- wurtzite aluminum nitride (space group P63mc), Ge incorporated on the Al sublattice adjacent to S incorporated on the N sublattice (GeAl–SN), charge -1, spin 1/2, about Cs symmetry, nucleus: Al with 4 N at 1.86 to 1.91 Å, 4.79 Å from the atom with the most spin, mean of 3 alike: DFT-HSE06 (remark: the sign means little, as η is near 1) ²⁷Al quadrupolar coupling constant -2.43 MHz, nuclear quadrupole coupling asymmetry η 0.98
- ScF3(100) slab at its fivefold-coordinated site, reaction Sc* + 3 F* + DME(g) → Sc vacancy + ScF3(DME)(g) (DME = 1,2-dimethoxyethane) at a top Sc atom (originally bonded to 5 F), simulation cell with a 1.62 nm² cross-section parallel to the surface: HSE06-D3(BJ)//r2SCAN+rVV10 (remark: not checked against measurements; includes a rearrangement of the surface; the vacancy's form may be peculiar to r2SCAN+rVV10) net reaction energy per atom removed 4.00 eV
- hydroxylated cubic bixbyite In2O3(111) (3.4 bridging OH/nm²), C atom (in C2F3O2; bonded to 3 F and C) of the adsorbed product of the step OH* + CF3COOH → O2CCF3* + H2O, coverage 0.56 × 10¹⁴ cm⁻²: r2SCAN ΔSCF on r2SCAN+rVV10 geometries (remark: not checked against measurements; the product may have lower forms) C 1s core-level shift with respect to C bound to 3 F and another C in gaseous CF3COOH -2.16 eV, initial-state C 1s binding energy shift with respect to C bound to 3 F and another C in gaseous CF3COOH -0.84 eV, ΔBE_final-state(C 1s) vs. C bonded to 3 F and C in CF3COOH(g) -1.32 eV
- Al on Se's site in free-standing monolayer InSe: rev-vdW-DF2 (remark: the same atoms are lower as another defect; such values missed their lab check) E(+/0) - E_VBM 0.39 eV, E_CBM - E(+/0) 1.07 eV, ε(+1/0) vs. vacuum -5.77 eV
- elementary step Ni(CO)4* → Ni(CO)3* + CO* on NiAl(110) (Al/Ni termination) precovered with 5.3 CH3 per nm², 0.94 nm² of surface per periodic cell: RPBE//rev-vdW-DF2 (remark: the reactant is unbound in this method, so this means little) Ea from the adsorbed reactant 0.29 eV
- aqueous conversion of [WO2(C2HO4)(C2O4)(OH)]²⁻ (distorted octahedral, singlet, ligand bound by 3 carboxyl O, protonated at carboxyl O) to [WO2(C2O4)2]²⁻ (octahedral, singlet, ligand bound by 4 carboxyl O), balanced by liquid water; ligand, in any protonation state: oxalate: PBE0-D3(BJ)/SMD//B3LYP-D4 with no outer waters (remark: not checked against measurements) standard Gibbs free energy change at 25 °C -19.8 kJ/mol
- clean Sc2O3(111) surface of the bixbyite phase, reaction Sc* + NbCl5(g) → [1 Nb in Sc's place, with 2 Cl adsorbed]* + ScCl3(g) at a top Sc atom (originally bonded to 5 O), simulation cell with a 1.67 nm² cross-section parallel to the surface: rev-vdW-DF2//r2SCAN+rVV10 (remark: not checked against measurements) energy of reaction for the conversion -2.92 eV
- clean In0.5Ga0.5As(110) surface, Cl atom (bonded to Mo, and to In of the surface) of intact adsorbed MoO2Cl2, coverage 0.69 × 10¹⁴ cm⁻²: r2SCAN+rVV10 (remark: the alloy is an ordered stand-in) Cl-Mo bond distance 2.48 Å, distance from adsorbate Cl to the bonded surface In atom 2.77 Å, z − z(top heavy atom of the adsorbate-free surface) 1.1 Å
- metal-ferroelectric-metal stack of (001)-oriented Pca2_1 Hf0.5Zr0.5O2 and Si-terminated CoSi2(001) at zero bias, 8 cation planes thick, ordered alloy, fluorite-type CoSi2 strained to fit the film, abrupt single-domain model, polarization counted from cubic fluorite, with 1/2 O added and 1/2 H added for each outermost cation at its top interface: TASK on r2SCAN+rVV10 geometries (remark: not checked against measurements; the electrode is strained by up to 5.1%; an electrode reconstructed; electrons in the film probably pin an interface's barrier; such voltages were far off in lab checks, mostly with the wrong sign) built-in voltage Vbi (top minus bottom electron barrier, D = 0) -0.17 V
- amorphous SiO2 surface with OH at an areal density of 4.1 nm⁻², surface O atom (bonded to Si, and to Si of the adsorbate; 0.3 Å below the adsorbate-free surface's top heavy atom; one of 2 alike) beside the adsorbed product of the step O-H* + O-SiH2Me* → (O)2SiHMe* + H2 (earlier: SiH3Me binds at O-H and loses H as H2), coverage 0.69 × 10¹⁴ cm⁻²: r2SCAN+rVV10 (remark: one small patch, and a learned potential made the glass; the surface is metastable, as it has a lower form; the product may have lower forms) O-Si bond distance 1.62 Å, substrate–adsorbate bond distance d(O–Si) 1.64 Å
- O interstitial near the amorphous HfO2/amorphous In2O3 interface, in a-In2O3, 1.0 Å from interface 1, bonded to 1 Hf + 2 In for q = +2 and 2 Hf + 2 In for q = -2: DFT-HSE06 (remark: one site in one model; a metastable level; the glass itself may hold the carrier; the defect moves or rebonds away from this site; not converged with the cell's size; this method missed its lab check) thermodynamic charge-state transition energy (+1/0) measured from the valence band top of amorphous HfO2 0.98 eV, energy from the +1/0 transition level up to the amorphous HfO2 CBM 4.58 eV
- amorphous La2Hf2O7, reaction Hf-O + NH3 → Hf-NH2 + H-O of one molecule with one Hf-O bond, at one 2.02 Å bond picked as typical, with the attacked Hf bonded to 6 O, and the leaving O to 2 Hf and 1 La at angles of 104° and 138° to the bond: r2SCAN+rVV10 (remark: barely checked against measurements; a learned potential made the glass; other bonds change too; probably about 0.2 eV too low, to judge by coupled cluster on molecules; the search is unsure in glasses with a metal; includes the molecule's move from another atom, where it may react more easily; the attacked bond doesn't fully break) E_act with respect to the molecule's most favorable state next to the bond 1.13 eV
- W/o-HfO2/W stack in short circuit ((001)-oriented Pca2_1 film, (110)-oriented metal), 8 cation planes thick, bcc W strained to fit the film, abrupt single-domain model, polarization counted from cubic fluorite, with 1/2 O removed for each outermost cation at its top interface, polarized toward the top interface: r2SCAN+rVV10 (remark: not checked against measurements; includes any change in the interface's reconstruction) uncorrected energy cost of removing oxygen from the stoichiometric interface, with O2 at 0 K as reference 4.86 eV per O removed
- CH3O adsorbed on the Rh(100) surface: optB88-vdW//rev-vdW-DF2 (remark: the same calculation in rev-vdW-DF2 missed its lab check) energy of formation from CH4(g), H2O(g) and H2(g) 0.57 eV
- tetragonal BaTiO3 (space group P4mm), La on Ti's site: DFT-r2SCAN (remark: the perfect host is probably unstable at 0 K) nearest-neighbour distance dNN of La (neighbour: O), charge +1 2.23 Å, off-center displacement of La (charge state +1) 0.26 Å
- AlBrCl2(ads) → AlCl2(ads) + Br(ads) on Al-terminated D023-ZrAl3(110): optB88-vdW//rev-vdW-DF2 (remark: the same calculation in rev-vdW-DF2 missed its lab check) Ea from the adsorbed reactant 0.08 eV, Ea,app (from the gas-phase reactant) -2.16 eV
- 4H-SiC (space group P63mc), Ga on Si's site next to interstitial H, 4H polytype, charge -1, spin 1/2, on the quasi-cubic site of Si, about Cs symmetry, nucleus: H with 3 Si at 1.95 to 2.00 Å and 3 C at 2.07 to 2.11 Å, part of the defect and with the most spin: DFT-HSE06 (remark: this charge is never the stable one) isotropic component of the ¹H hyperfine tensor 1047 MHz, ¹H dipolar hyperfine coupling T (A∥ = a_iso + 2T) 0.68 MHz, spin density integrated over the atom's Voronoi cell 0.485 electrons, integrated s spin density inside the atomic PAW sphere 0.273 electrons, PAW-sphere p spin population of the atom 0.002 electrons
- dissociation of CH2OH* into CHOH* and H* on the Si-terminated HfSi(210) surface (lattice parameters b < c < a): r2SCAN+rVV10//rev-vdW-DF2 (remark: not checked against measurements) reaction energy with each species adsorbed separately -0.05 eV
- polar Pca2₁ HfO2 with anion-site C at 1.56% and charge-compensating O vacancies at 1.56% of the O sites, Hf32CO62 supercell, zero stress: DFT-HSE06 (remark: not checked against measurements) a-axis lattice constant 5.225 Å, unit-cell dimension along the b axis 5.053 Å, c lattice parameter 5.080 Å
- a free-standing (101) film of 8 cation layers cut from polar orthorhombic (Pca21) HfO2, polar axis c, with 3 H2O taken up on each face and 1 × (H⁺ taken off on the positive face and H⁺ added on the negative face) per 36 Å² cell: r2SCAN+rVV10 (remark: not checked against measurements; the bare film is only metastable) cumulative H2O adsorption energy per cell on the initially bare film (negative if energetically favoured) -11.120 eV
- niobium (space group Im-3m), Y diffusing by the vacancy mechanism, substitutional on the Nb site, paired with V_Nb: DFT-r2SCAN (remark: not checked against measurements) barrier to long-range 3D migration 0.97 eV, peak energy of the highest impurity–vacancy exchange step, measured from the most strongly bound impurity–vacancy pair 0.08 eV, impurity–vacancy binding energy (positive if attractive) 1.02 eV
- amorphous In-Zn-O with In:Zn = 1:2, O atom (bonded to 1 In and 2 Zn at 1.92 to 2.05 Å), non-defective cell, melt-quench realization 4: LAK on r2SCAN geometries (remark: such values missed their lab check; a learned potential made the glass) nuclear quadrupole coupling constant C_Q of ¹⁷O 4.92 MHz
- amorphous In-Ga-Zn-O (In:Ga:Zn = 2:1:3), O atom (bonded to 2 Ga and 1 Zn; 2.73 Å from the defect) at interstitial H (charge -1; as a hydroxyl; nearest metals Zn at 2.5 Å, Zn at 2.5 Å, In at 2.7 Å, Ga at 2.7 Å and Zn at 3.2 Å): LAK on r2SCAN geometries (remark: such values missed their lab check; a learned potential made the glass; it may ionize in a larger cell; metals trap two of the electrons, and in HSE06 such forms are almost never as stable as charge +1) nuclear quadrupole coupling constant C_Q of ¹⁷O 5.34 MHz
- trigonal Te (space group P3121), C on Te's site: DFT-HSE06 (remark: an unsure finite-size correction; a charge may not be stable; this method missed its lab check on levels) zero-phonon line for hole capture in charge state -2 0.36 eV